We ran r²SCAN on interstitial C next to interstitial H in diamond cubic Si [Fd-3m] (charge -1, C1 symmetry, local vibrational mode: the 4th highest of 6) and found that its change in harmonic wavenumber when the defect's carbon-12 atom is replaced by carbon-13 is -23.5 cm^-1. When Na on Zr's site in ZrO2 [Pca21] is calculated with r²SCAN (remark: the spin is unsure), the no. of unpaired electrons for defect charge 0 is 1, the no. of unpaired electrons for defect charge -1 is 0.0, the no. of unpaired electrons for defect charge -3 is 0.0 and the m_loc(Na), q = 0, PAW-sphere projection is 0.00 μ_B. When Ge [Fd-3m, #227] ((110)[1-10] shear loading, all other σij = 0) is calculated with PBEsol, the shear stress (true) at 21% applied shear strain is 5.26 GPa, the shear stress (true) at 24.5% applied shear strain is 5.37 GPa, the shear stress (true) at 28% applied shear strain is 5.43 GPa and the shear stress (true) at 31.5% applied shear strain is 5.22 GPa. We ran rev-vdW-DF2//r²SCAN+rVV10 on an inhibitor layer of butanoic acid (bound by nPrCOOH → C4H7O2* + ½ H2) on clean Cu(111) surface (simulation cell cross-section 1.48 nm²) (remark: r2SCAN+rVV10 missed its lab check on layers' densities and losses) and found that its differential reaction energy per molecule between coverages of 4 and 4.7 nm⁻² is -0.97 eV, its differential reaction energy per molecule between coverages of 4.7 and 5.4 nm⁻² is -0.68 eV, its differential reaction energy per molecule between coverages of 5.4 and 6.1 nm⁻² is 0.12 eV and its differential reaction energy per molecule between coverages of 6.1 and 6.7 nm⁻² is 0.99 eV. We ran HSE06 on a vacancy of Si next to interstitial O in beta-Si3N4 [P63/m] (charge +3, spin 1/2, about C1 symmetry, nucleus: Si with 4 N at 1.72 to 1.83 Å, 2.74 Å from the atom with the most spin) and found that its site spin magnetisation (Voronoi-cell integration) is 0.011 electrons, its net s-electron spin within the atom's projector augmented-wave sphere is 0.002 electrons, its Np↑ − Np↓ in the atom's PAW sphere is 0.005 electrons and its Nd↑ − Nd↓ in the atom's PAW sphere is 0.003 electrons. When an H atom (neighbours Zn at 1.74 Å (which has 4 O), In at 2.08 Å (5 O), In at 2.09 Å (5 O); nearest O at 2.58 and 2.72 Å) at an O vacancy holding one H (charge 0; as H on metal; the missing O was bonded to 3 In and 1 Zn; nearest metals Zn at 1.6 Å, In at 2.1 Å, In at 2.2 Å, In at 3.6 Å and In at 3.6 Å) in amorphous In-Ga-Zn-O (In:Ga:Zn = 4:1:1) is calculated with LAK on r²SCAN geometries (remark: not checked against measurements; a learned potential made the glass; this form is never the stable one in HSE06), the ¹H isotropic hyperfine parameter a is 6.6 MHz, the ¹H A-tensor principal value (smallest by absolute value) is 5.8 MHz, the ¹H hyperfine coupling tensor principal component (intermediate in magnitude) is 6.1 MHz and the largest-magnitude principal value of the ¹H hyperfine tensor is 7.9 MHz. When the gas-phase dissociative ionization e⁻ + SiMe(OMe)2 → Si(OMe)2 + CH3⁺ + 2 e⁻ is calculated with B2GP-PLYP-D3(BJ)//ωB97X-D3(BJ) (remark: not checked against measurements), the thermochemical threshold Eth(0 K) is 11.43 eV. We ran rev-vdW-DF2 on adsorbed CH2CH on Ir(211) and found that its Bader charge on the adsorbate (net) is -0.20 e, its work-function difference between the surface with and without the adsorbate, one adsorbate per 1.09 nm² is -0.32 eV and its harmonic ν_max of the adsorbate is 3086 cm^-1. When an O atom (bonded to 1 In and 2 Zn; to 1 In, 1 Ga and 2 Zn without the defect; 3.63 Å from the defect) at an O vacancy (charge 0; the missing O was bonded to 2 Ga and 1 Zn; nearest metals In at 2.1 Å, Zn at 2.1 Å, Ga at 2.2 Å, Ga at 2.9 Å and In at 3.2 Å) in glassy InGaZnO4 is calculated with HSE06 on r²SCAN geometries (remark: such values missed their lab check; a learned potential made the glass), the ¹⁷O NMR quadrupolar coupling parameter C_Q is 1.71 MHz. We ran transition-state theory on r²SCAN+rVV10 on the reaction [C4H10O3P]* + Ru(PhEt)(Et-chd) → [C4H10O3P]Ru(PhEt)* + Et-chd (Ru(PhEt)(Et-chd) = (1-ethyl-1,4-cyclohexadiene)(ethylbenzene)ruthenium) at a full inhibitor layer of butylphosphonic acid (bound by BuPO3H2 + OH* → PC4H10O3* + H2O; 0.7 per nm²) on methylated amorphous SiO2 (a model of SiOCH), with 2.8 Si-CH3 and 1.4 OH per nm² (1.45 nm² cell, gas at 10 Pa) (remark: not checked against measurements; from a constrained structure, not a true saddle; one patch of a glass that a learned potential made; the constraint may raise the top; the products lie above the transition state; the slab may have a lower form; with estimated vibrations) and found that its log10 of the attempt frequency for reaction from the adsorbed state in s⁻¹ at 250 °C is 12.6 and its log10 of the rate constant from the adsorbed state in s⁻¹ at 250 °C is -15.4. When a lone Pd atom on unsupported monolayer 1H-MoS2 with one S vacancy on the upper face, under 4% in-plane biaxial tension (adsorbed from below) is calculated with r²SCAN+rVV10, the Bader charge of Pd is 0.23 e, the atomic moment of palladium by Hirshfeld analysis is 0.00 μ_B, the total spin moment M_tot is 0 μ_B, the nearest-neighbour Pd–S distance is 2.32 Å and the nearest-neighbour Pd–Mo distance is 2.68 Å. When the gas-phase ion-pair formation e⁻ + CuCl(PMe3) → Cu(PMe3)⁺ + Cl⁻ + e⁻ is calculated with ωB97M-V//ωB97X-D3(BJ) (remark: not checked against measurements), the thermochemical threshold Eth(0 K) is 6.63 eV. When the reaction [CH3O3S]* + Hf(NMe2)4 → NMe2* + [CH3O3S]Hf(NMe2)3* (Hf(NMe2)4 = tetrakis(dimethylamido)hafnium) at a full inhibitor layer of methanesulfonic acid (bound by MeSO3H → CH3SO3* + ½ H2; 5.7 per nm²) on clean Ru(0001) surface (in-plane cell area 1.57 nm², pressure of the gas 10 Pa) is calculated with transition-state theory on r²SCAN+rVV10 (remark: not checked against measurements; a surface atom is drawn up, over an unknown barrier; from a constrained structure, not a true saddle; includes a rearrangement of the surface; the final products' energy is unknown; with estimated vibrations), the log10(net TOF / s⁻¹) at 150 °C, without competing reactions is -62.6, the log10(net TOF / s⁻¹) at 250 °C, without competing reactions is -52.0 and the log10(net TOF / s⁻¹) at 350 °C, without competing reactions is -44.7. We ran DD-PBE0 + transition-state theory with r²SCAN prefactors on interstitial hydrogen in amorphous indium gallium zinc oxide (In:Ga:Zn = 1:1:2) (162-atom model no. 6) (remark: a learned potential made the glass; the activation energy is too high, to judge by measurements) and found that its diffusion activation energy of the defect (charge state +1, 100–400 °C) is 1.28 eV and its log10 of the Arrhenius prefactor of the diffusivity in cm²/s for charge +1 between 100 and 400 °C is -0.8. We ran CCSD(T)//ωB97X-D3(BJ) on the gas-phase ion-pair formation e⁻ + Si(O)MeCl → SiOCl⁻ + CH3⁺ + e⁻ (remark: not checked against measurements) and found that its thermochemical threshold Eth(0 K) is 10.29 eV. When the reaction Ru(tmm)(CO)3 → Ru(tmm)(CO)2* + CO (Ru(tmm)(CO)3 = tricarbonyl(trimethylenemethane)ruthenium) at a full inhibitor layer of 3-hexyne (bound by hexyne + H* → C6H11*; 2.7 per nm²), less one molecule per cell, on amorphous TiO2 with 4.1 OH/nm² (in-plane cell area 1.46 nm², pressure of the gas 10 Pa) is calculated with transition-state theory on optB88-vdW//r²SCAN+rVV10 (remark: not checked against measurements; an unconfirmed saddle; one patch of a glass that a learned potential made; the separated products may be too high; with estimated vibrations), the log10(net TOF / s⁻¹) at 150 °C, without competing reactions is -9.8, the log10(net TOF / s⁻¹) at 250 °C, without competing reactions is -8.1 and the log10(net TOF / s⁻¹) at 350 °C, without competing reactions is -6.9. When SiBr2N(CH3)2 adsorbed on Si-terminated ZrSi2(021) (axes c < a < b) is calculated with rev-vdW-DF2, the Bader charge on the adsorbate (net) is -0.30 e, the work-function difference between the surface with and without the adsorbate, one adsorbate per 0.92 nm² is -0.56 eV and the harmonic ν_max of the adsorbate is 3036 cm^-1. When Ta-site Mo in amorphous Ta50C25N25 (average over sites) is calculated with r²SCAN (remark: not checked against measurements; a learned potential made the glass; sites were chosen for an easy hop of the host's atom), the vacancy binding energy, Eb, with a neighbouring Ta vacancy (positive if attractive) is -0.19 eV. We ran LAK on r²SCAN geometries on an O atom (bonded to 2 In and 1 Ga; 3.65 Å from the defect) at interstitial H (charge -1; as a hydroxyl; nearest metals In at 2.6 Å, In at 2.8 Å, In at 2.8 Å, In at 2.9 Å and Ga at 3.0 Å) in non-crystalline In-Ga oxide of metal composition In:Ga = 3:1 (remark: such values missed their lab check; a learned potential made the glass; the structure isn't a minimum in HSE06; it may ionize in a larger cell; metals trap two of the electrons, and in HSE06 such forms are almost never as stable as charge +1; includes a lasting rearrangement of the glass) and found that its ¹⁷O NMR quadrupolar coupling parameter C_Q is 3.83 MHz. When substitutional Sn on the P site (Sn(P)) in zinc-blende GaP (q = -1, n_def = 1 × 10²⁰ cm⁻³, no scattering by free carriers) is calculated with HSE06 (partly with r²SCAN force constants) + T-matrix and Boltzmann transport (remark: the same calculation in r2SCAN missed its lab check on dopants that give free carriers; the defect's scattering is probably a little low), the average inverse phonon lifetime due to defects at 0.5 THz is 0.019 ns⁻¹, the average inverse phonon lifetime due to defects at 1 THz is 0.40 ns⁻¹, the average inverse phonon lifetime due to defects at 1.5 THz is 4.1 ns⁻¹, the average inverse phonon lifetime due to defects at 2 THz is 72 ns⁻¹ and the average inverse phonon lifetime due to defects at 3 THz is 80 ns⁻¹. We ran r²SCAN on a Cl interstitial (Cl(i)) in cubic BAs [F-43m, #216] and found that its d_min(Cl–B), q = +1 is 1.72 Å and its d_min(Cl–B), q = -1 is 1.79 Å. When a Mo vacancy near the interface of h-BN on monolayer MoS2 (in monolayer MoS2, 3.1 Å from interface 2, coordinated by 6 S) is calculated with HISS (remark: one site in one model; the carrier is trapped on other atoms nearby; not converged with the cell's size; a broken-symmetry spin state; the same calculation in HSE06 missed its lab check), the effective correlation energy U_eff at charge state +1 is 0.42 eV, the effective correlation energy U_eff at charge state 0 is 0.93 eV, the effective correlation energy U_eff at charge state -1 is 0.78 eV and the effective correlation energy U_eff at charge state -2 is 0.78 eV. We ran B2GP-PLYP-D3(BJ)//ωB97X-D3(BJ) on the gas-phase dissociative ionization e⁻ + Zr(MeCp)2Me(OMe) → Zr(MeCp)2(OMe)⁺ + CH3 + 2 e⁻ (remark: not checked against measurements) and found that its thermochemical threshold Eth(0 K) is 7.88 eV. When an O atom (neighbours Ga at 1.83 Å (which has 4 O), Ga at 1.92 Å (3 O), Ga at 2.04 Å (5 O), Ga at 2.29 Å (6 O); 2.67 Å from the defect) at an O vacancy (charge +1; the missing O was bonded to 3 Ga; nearest metals Ga at 1.9 Å, Ga at 2.4 Å, Ga at 3.0 Å, Ga at 3.2 Å and Ga at 3.7 Å) in glassy Ga2O3 is calculated with HSE06 on r²SCAN geometries (remark: not checked against measurements; a learned potential made the glass; this form is never the stable one in HSE06), the oxygen-17 isotropic hyperfine coupling (HFC) is -72.8 MHz, the ¹⁷O hyperfine principal value (smallest in magnitude) is -59.6 MHz, the ¹⁷O hyperfine principal value (intermediate in magnitude) is -59.9 MHz and the largest-magnitude principal value of the ¹⁷O hyperfine tensor is -98.8 MHz. We ran DD-PBE0 on HSE06 geometries on Fe on Si's site in 4H-SiC [P63mc] (4H polytype, charge 0, spin 2, on the hexagonal site of Si, about Cs symmetry, nucleus: C with 3 Si at 1.85 to 1.86 Å and 1 Fe at 1.98 Å, 1.98 Å from the atom with the most spin) and found that its isotropic ¹³C hyperfine coupling constant is 6.31 MHz, its ¹³C anisotropic hyperfine parameter b (A∥ = a + 2b) is 4.19 MHz and its site spin magnetisation (Voronoi-cell integration) is 0.168 electrons. We ran RPBE ΔSCF on r²SCAN+rVV10 geometries on a C atom (bonded to 3 H and C, and to Ru of the surface) of intact adsorbed acetylacetone (enol) on bare RuAl(110) (coverage 1.00 per nm²) (remark: its lab check passed, but had no case like this) and found that its C 1s core-level binding energy (CLBE, Fermi-level reference, aligned to one measured peak) is 285.01 eV. When gaseous SnCl3(NC4H8) (name: trichloro(pyrrolidino)tin) is calculated with B2GP-PLYP-D3(BJ)//ωB97X-D3(BJ) (remark: not checked against measurements; the ion is at best metastable), the adiabatic ionization energy is 8.02 eV. We ran harmonic transition-state theory on RPBE//rev-vdW-DF2 on the reaction cyclo[C(CHCH)CHCHCHCH]* + O* → cyclo[C(CHC)CHCHCHCH]* + OH* on Mo(110) and found that its base-10 logarithm of the per-site forward rate constant in s⁻¹ at 200 °C and unit coverages is -0.2, its base-10 logarithm of the per-site forward rate constant in s⁻¹ at 300 °C and unit coverages is 2.1, its base-10 logarithm of the per-site forward rate constant in s⁻¹ at 400 °C and unit coverages is 3.8 and its 300 °C reverse rate constant per site at unit coverages, log10(k/s⁻¹) is 9.8. When a Zn atom (bonded to 5 O; 3.98 Å from the defect) at an O vacancy (charge 0; the missing O was bonded to 2 In, 1 Ga and 1 Zn; nearest metals Zn at 1.5 Å, In at 1.9 Å, Ga at 2.5 Å, In at 2.6 Å and Zn at 3.1 Å) in amorphous In-Ga-Zn oxide (In:Ga:Zn = 2:1:2) is calculated with LAK on r²SCAN geometries (remark: such values missed their lab check; a learned potential made the glass), the ⁶⁷Zn quadrupole coupling constant (C_Q) is 14.8 MHz. When the aqueous conversion of [TiO(H3SiO4)2(H2O)3] (distorted octahedral, singlet, ligand bound by 2 O, protonated at O ×6) to [Ti(H3SiO4)2(OH)2] (tetrahedral, singlet, ligand bound by 2 O, protonated at O ×6) (balanced by liquid water; ligand, in any protonation state: silicate) is calculated with PBE0-D3(BJ)/SMD//B3LYP-D4 with no outer waters (remark: not checked against measurements), the standard Gibbs energy difference (products − reactants) at 25 °C is -27.8 kJ/mol. When aqueous-phase [Ti(C9H6NO)(OH)3(H2O)] (octahedral, singlet, ligand bound by 1 phenolic O and 1 ring N; ligand, in any protonation state: 8-hydroxyquinolinate) is calculated with ωB97M-V/SMD//B3LYP-D4 with 12 explicit outer waters, the total IAO charge of the explicit outer hydration shell is 0.05 e. When the gas-phase ion-pair dissociation e⁻ + NFBr2 → NFBr⁺ + Br⁻ + e⁻ is calculated with ωB97M-V//ωB97X-D3(BJ) (remark: not checked against measurements), the thermochemical threshold Eth(0 K) is 8.22 eV.